Calculated properties

1. a-In–Ga–Zn–O with cation ratio In:Ga:Zn = 3:2:1, O atom (bonded to 1 In and 2 Ga; 2.97 Å from the defect) at interstitial H (charge -1; as a hydroxyl; nearest metals Ga at 2.5 Å, In at 2.7 Å, In at 2.9 Å, In at 2.9 Å and In at 3.0 Å): HSE06 on r2SCAN geometries (remark: such values missed their lab check; a learned potential made the glass; it may ionize in a larger cell; metals trap two of the electrons, and in HSE06 such forms are almost never as stable as charge +1; includes a lasting rearrangement of the glass) ¹⁷O quadrupole coupling C_Q (eQV_zz/h) 4.26 MHz
2. cleavage of adsorbed SiIOCH(CH3)2 into adsorbed SiOCH(CH3)2 and one I adatom on the Si-terminated (021) face of TiSi2 in the C49 structure (lattice constants ordered a < c < b): optB88-vdW//rev-vdW-DF2 (remark: the same calculation in rev-vdW-DF2 missed its lab check; the surface itself rearranges; no saddle, as the path falls straight to the products) maximum energy along the proposed reaction path, relative to the adsorbed reactant 0.08 eV
3. Ru(0001) (clean surface), O atom (in CO; bonded to C) of the adsorbed product of the step W(CO)6 → W(CO)5* + CO*, surface coverage 0.99 nm⁻²: r2SCAN on r2SCAN+rVV10 geometries (remark: the product may have lower forms) atoms-in-molecules (AIM) charge on O in the ground state -1.14 e, Bader charge on O in the core-hole state, including the charge of the hole -0.72 e, increase in the adsorbate's Bader electron population with the core hole (an overestimate of the charge transfer) 1.01
4. Co (space group P63/mmc), in shear on (0001) along [2-1-10], other stresses relaxed: RPBE (remark: past the first instability in PBEsol) true (Cauchy) shear stress when sheared by 12.2% 7.80 GPa, true (Cauchy) shear stress when sheared by 14% 8.04 GPa, true (Cauchy) shear stress when sheared by 15.8% 7.89 GPa, true (Cauchy) shear stress when sheared by 17.5% 7.34 GPa
5. aqueous-phase reaction of F⁻ with the gallium silicate model cluster Si(OH)3–OGa(OH)2(H2O) that breaks the Si–O bond, 3 additional explicit waters, etchant concentration 1 mol/L, associative mechanism, alternative to the lowest-energy path located: ωB97M-V/SMD//B3LYP-D4 (remark: this method missed its lab check; the metal has fewer neighbors than in many solids, so may react far more easily than its film; the metal may hold too few waters; forms with a further bridge, which can be much lower, were left out) Gibbs free energy of activation ΔG‡ at 25 °C for the greatest climb from the reactants or any previously reached minimum 63.8 kJ mol⁻¹
6. MgZnO2 (Pmc21) with Ge on 6.25% of the Zn sites (1.3×10²¹ cm⁻³), ordered alloy, periodic array of neutral dopants, at the undoped r2SCAN lattice, site symmetry m, no spin-orbit coupling: LAK on r2SCAN geometries (remark: not checked against measurements; another form is close in energy, and other methods may prefer it) theoretical second in-gap impurity band from the bottom, centroid E − E_VBM 1.59 eV, theoretical bottom of the second-lowest impurity band in the gap above the valence band edge 1.43 eV, theoretical second-lowest in-gap impurity-band top, E − E_VBM 1.63 eV, occupation of the second in-gap impurity band counted up from the lowest 100 %, on-site Ge contribution to the second-lowest impurity band in the forbidden gap 26 %, Ge-neighbor weight of the next-to-lowest impurity band in the gap 50 %
7. wurtzite ZnO, pair made of tin substituting for zinc and silicon substituting for zinc, charge +2, Cs symmetry, local vibrational mode: the 2nd highest of 6: r²SCAN KE(defect Si)/KE(mode) 0.44, proportion of the vibrational mode's kinetic energy carried by an O neighbour 1.66 Å away from the Si of the defect (greater share of 2 such neighbours) 0.30, fraction of the mode's kinetic energy on an O atom 1.66 Å from the defect's Si (smaller fraction of 2 such atoms) 0.23, inclination to the c axis of the motion of the silicon atom in the defect 88 deg
8. CuAl (space group C2/m, monoclinic), pair made of a copper vacancy and fluorine at an interstitial site, Cu(2a) vacancy, monoclinic angle β = 125°: LAK + defect scattering theory (remark: not checked against measurements) average residual resistivity per at.% over crystal directions, dilute limit 9.81 μΩ cm per at.%
9. alpha-Al2O3, pair made of fluorine substituting for oxygen and calcium substituting for aluminum, charge -1, spin 1/2, about C1 symmetry, nucleus: O with 4 Al at 1.86 to 2.02 Å, 2.02 Å from the atom with the most spin: r2SCAN on HSE06 geometries (remark: this charge is never the stable one; in a test radical the isotropic part was over 25% off the all-electron value) ¹⁷O isotropic hyperfine coupling constant -62.0 MHz, anisotropic ¹⁷O hyperfine coupling constant b (A∥ = a + 2b) -4.81 MHz
10. Cu(110) (clean surface), C atom (in C3H9Si; bonded to 3 H and Si; one of 3 alike) of the adsorbed product of the step SiMe3(NMe2) → SiMe3* + NMe2*, surface coverage 0.93 nm⁻²: r2SCAN ΔSCF on r2SCAN+rVV10 geometries (remark: its lab check passed, but had no case like this; the product may have lower forms) C 1s core-level binding energy (CLBE, Fermi-level reference, aligned to one measured peak) 283.75 eV
11. breaking of the silicon-silicon bond in Si(SiH3)F2-SiH3 (a molecular model of silicon) by the OH⁻ ion in water, 2 additional explicit water molecules, 1 M etchant, associative mechanism: ωB97M-V/SMD//B3LYP-D4 (remark: this method missed its lab check) relative electronic energy of the pre-reactive complex (separated reactants set to zero) -19.0 kJ mol⁻¹, electronic energy of intermediate 1 (adduct) referenced to the infinitely separated reactants -136.7 kJ mol⁻¹, electronic energy of the second transition state (Si–Si bond breaking) with respect to the isolated reactants -88.1 kJ mol⁻¹, electronic energy ΔE of intermediate 2 (after bond scission, with a new group bound to the centre) referenced to the free reactants -91.5 kJ mol⁻¹, E_elec(TS3, H transfer) − ΣE_elec(isolated reactants) -82.4 kJ mol⁻¹, electronic energy of the post-reaction complex with respect to the separated reactants -243.8 kJ mol⁻¹
12. Co at the Ir(111)/bilayer graphene coincidence interface, solute at the most open Ir position (substitutional), 0.83 nm² per solute, 13:16 matched surface cells, 13.9° in-plane twist, -0.5% and -0.5% strain on graphene: r2SCAN+rVV10 (remark: not checked against measurements; an idealized interface, with no sites tried inside the graphene) energy of the segregated solute minus that of the solute on a substitutional site in bulk Ir -0.01 eV
13. gaseous Si(OH)(OEt)3, name: triethoxy(hydroxy)silane: G0W0@ωB97X-D3(BJ)//ωB97X-D3(BJ) (remark: not checked against measurements) binding energy of the occupied level numbered 20 from the HOMO, degenerate sets counted once 20.5 eV, binding energy of the occupied level numbered 21 from the HOMO, degenerate sets counted once 21.0 eV, binding energy of the occupied level numbered 22 from the HOMO, degenerate sets counted once 24.1 eV, binding energy of the occupied level numbered 23 from the HOMO, degenerate sets counted once 30.9 eV, binding energy of the occupied level numbered 24 from the HOMO, degenerate sets counted once 31.9 eV
14. pristine InP(110), Cl atom (bonded to In of the surface) of the adsorbed product of the step TiCl4 → TiCl3* + Cl*, surface coverage 0.68 nm⁻²: HSE06 ΔSCF on r2SCAN+rVV10 geometries (remark: its lab check passed, but had no case like this; the product may have lower forms) Cl 2p3/2 BE (vs. E_vac of the adsorbate-free surface, one-point calibration to experiment) 202.49 eV
15. bare Ir(111), band of the skeletal bend at CH bonded to two C and Co (mixed with the bend of CH bonded to two C and Co; the higher in wavenumber of 2 such; one mode per cell) at the reacting site after the step CoCp(CO)2 → Co(C5H5)(CO)* + CO*, 1.0 nm² cell: rev-vdW-DF2 (remark: such values missed their lab check in r2SCAN+rVV10; the product may have lower forms) harmonic frequency 806 cm⁻¹
16. OH-terminated amorphous InGaZnO4 (6.9 OH nm⁻²), band of the Si-O stretch of OH bonded to Si (mixed with the bend of OH bonded to two Zn; one mode per cell) at the reacting site after the step O-SiH2(NEt2)* + H2O → O-SiH2(OH)* + HNEt2 (earlier: SiH2(NEt2)2 binds at O-H and loses NEt2 as HNEt2), 1.2 nm² per periodic cell: rev-vdW-DF2 (remark: one small patch, and a learned potential made the glass; the product may have lower forms) bond length averaged over the stretching bonds 1.644 Å